Computed values

## hexagonal gallium(III) nitride, defect pair of an O dopant on a N site and a vacant Ga site, charge -1, spin 1/2, about C1 symmetry, nucleus: Ga with 4 N at 1.92 to 1.95 Å, 1.92 Å from the atom with the most spin
r²SCAN on HSE06 geometries results
remark: the isotropic part lacks core polarization; in a test radical the isotropic part was over 25% off the all-electron value
isotropic hf interaction constant a of ⁶⁹Ga: -104 MHz
⁶⁹Ga anisotropic hyperfine parameter b (A∥ = a + 2b): 0.87 MHz